First-principles data

GeO2/Ge(001) interface, Ge atom (bonded to 3 Ge at 2.48 to 2.54 Å; 4.7 Å from the defect's centre; 2.1 Å into the Ge from the interface) at interstitial H (charge -1; 5.0 Å into the Ge from the interface) in a stack / r²SCAN ΔSCF on HSE06 geometries (remark: atoms' shifts narrowly missed their lab check; one small model of the interface) / Ge 2p core-level shift relative to the mean binding energy inside defect-free Ge -0.82 eV
α-cristobalite SiO2(101) bearing 2.4 trimethylsiloxy groups and 2.4 OH per nm², one impact of a neutral 50 eV Ar atom, incident along the normal, on a line that passes 1.79 Å from H 0.4 Å above the top and 1.19 Å from H 0.1 Å below the top, slab at 0 K, depths below the host's highest atom, negative above it / r²SCAN molecular dynamics (remark: one trajectory, not a mean) / projectile nearest-neighbour distance after 0.8 fs 3.00 Å / projectile nearest-neighbour distance after 5 fs 2.64 Å / projectile nearest-neighbour distance after 9.2 fs 2.22 Å / projectile nearest-neighbour distance after 13.4 fs 1.81 Å / projectile nearest-neighbour distance after 17.7 fs 1.68 Å / projectile nearest-neighbour distance after 22 fs 1.84 Å
hydrogen interstitial near the heterointerface of an amorphous Al2O3 film on amorphous Si3N4, z = 0.5 Å into a-Al2O3 (z = 0 at interface 2), nearest bonded atoms 1 O at q = +1 and 2 Al at q = -1 / DFT-r2SCAN (remark: one site in one model; one charge is only metastable; the H stays a proton, with its electrons on the stack's own atoms; its depth differs with its charge; the same calculation in HSE06 missed its lab check) / ε(+1/0) − E_VBM, a-Si3N4 2.99 eV / ε(0/-1) − E_VBM, a-Si3N4 -0.74 eV
silicon-assisted abstraction RuCl2(CO)3* + Si* → RuCl(CO)3* + SiCl* on Ru(0001) precovered with 12.6 Si per nm², periodic surface cell of 1.59 square nanometres / RPBE//rev-vdW-DF2 (remark: the surface itself rearranges; an adsorbed state may be short-lived; it may split as it lands; the layer has a lower arrangement that the search missed; the barrier may be far too high, as the path may not begin at the reactant's lowest pose; the search may have missed a lower arrangement of the layer) / activation barrier with respect to the separately adsorbed reactants 0.96 eV